Computed values

1. C24H16 (#4): rVV10 minimum distance from H to its nearest neighbors 1.088 Å, d_max from H to its first coordination shell 1.092 Å
2. Sn4H8N2S2 (#15): r2SCAN+rVV10 minimum distance from H to its nearest neighbors 1.706 Å, d_max from H to its first coordination shell 1.719 Å
3. C4H9N5 (C2/c): HSE06+D3 minimum distance from H to its nearest neighbors 1.065 Å, d_max from H to its first coordination shell 1.092 Å
4. C6H2Cl2O4 (#14): r2SCAN+D3(BJ) minimum distance from H to its nearest neighbors 0.991 Å, d_max from H to its first coordination shell 0.991 Å